PBE gives a neutral vacant nitrogen site (Va_{N}) (site 1 of 2) in Li16Nb2N8O (space group No. 148) (27-atom cell) (remark: doubtful) a net spin moment of the cell of 0.379 μB and a largest spin moment on one atom of 0.061 μB.
PET-OMAD-S (machine-learned potential) gives a two-dimensional structure of TiPd2Te4Se2 (space group No. 156) (1 layer) (remark: doubtful: it includes the strain energy of another functional's geometry) an energy of formation of -0.4 eV per atom.